DFT results

1. amorphous (ZrO2)0.521(TiO2)0.438(La2O3)0.042: r²SCAN+rVV10 (remark: a learned potential made the glass) average Born effective charge of La 4.54 e, average Born effective charge of O -2.60 e, average Born effective charge of Ti 4.97 e, average Born effective charge of Zr 5.32 e
2. amorphous (Ta2O5)0.575(TiO2)0.425: r²SCAN+rVV10 (remark: a learned potential made the glass) average Born effective charge of O -2.60 e, average Born effective charge of Ta 6.39 e, average Born effective charge of Ti 5.30 e
3. amorphous Sn56In44 oxide: r²SCAN+rVV10 (remark: a learned potential made the glass) average Born effective charge of In 3.36 e, average Born effective charge of O -2.11 e, average Born effective charge of Sn 4.07 e
4. amorphous (ZnO)0.539(GeO2)0.337(Ga2O3)0.124: r²SCAN+rVV10 (remark: a learned potential made the glass) average Born effective charge of Ga 2.89 e, average Born effective charge of Ge 3.33 e, average Born effective charge of O -1.90 e, average Born effective charge of Zn 2.14 e
5. amorphous Al62Y38 oxide: r²SCAN+rVV10 (remark: a learned potential made the glass) average Born effective charge of Al 2.74 e, average Born effective charge of O -2.06 e, average Born effective charge of Y 3.63 e
6. amorphous (In2O3)0.414(Ga2O3)0.31(SnO2)0.276: r²SCAN+rVV10 (remark: a learned potential made the glass) average Born effective charge of Ga 2.97 e, average Born effective charge of In 3.27 e, average Born effective charge of O -2.08 e, average Born effective charge of Sn 4.01 e
7. amorphous (Ta2O5)0.321(Al2O3)0.172(ZrO2)0.269(HfO2)0.239: r²SCAN+rVV10 (remark: a learned potential made the glass) average Born effective charge of Al 3.12 e, average Born effective charge of Hf 4.97 e, average Born effective charge of O -2.34 e, average Born effective charge of Ta 5.70 e, average Born effective charge of Zr 5.14 e
8. amorphous Sn49Ga40In11 oxide: r²SCAN+rVV10 (remark: a learned potential made the glass) average Born effective charge of Ga 3.06 e, average Born effective charge of In 3.35 e, average Born effective charge of O -2.06 e, average Born effective charge of Sn 4.05 e